DFT results

r2SCAN run on Au4 Ti1 Zn1 (C2/m) finished: elastic constant (C46) = -6.8 GPa
r2SCAN+rVV10 run on C7H6Br2N4Zn (P21/c) finished: elastic constant (C46) = 0.7 GPa
r2SCAN run on Pt1 Ru2 Ta1 (P4/mmm) finished: elastic constant (C11) = 486 GPa, elastic constant (C12) = 194 GPa, elastic constant (C13) = 233 GPa, elastic constant (C33) = 437 GPa, elastic constant (C44) = 230 GPa, elastic constant (C66) = 207 GPa
r2SCAN run on Ti-umbite (K2TiSi3O9·H2O) finished: elastic constant (C44) = 37.7 GPa, elastic constant (C55) = 34.2 GPa, elastic constant (C66) = 41.2 GPa